* fluorinated m-ZrO2(-111) with 18.0 F/nm², top Zr atom (originally bonded to already come out onto the surface, 6.4 Å from its site, and has 6 F) carrying 2 NH3, rebuilt surface, 1.33 nm² simulation cell: r²SCAN+rVV10 (remark: includes a rearrangement of the surface; the surface has many rebuilt forms, and lower ones may exist; the surface is metastable, as it has a lower form) Bader charge of the Zr atom 2.80 e, total Bader charge of the ligands 0.27 e, outward displacement of the Zr atom -0.25 Å, length of the Zr atom's shortest bond to the surface 2.11 Å, number of the Zr atom's remaining bonds to the surface 3
* rhombohedral Sb2Te3, Zr_Sb center: r²SCAN+rVV10 Bader charge of the Zr atom (defect charge +1) 1.76 e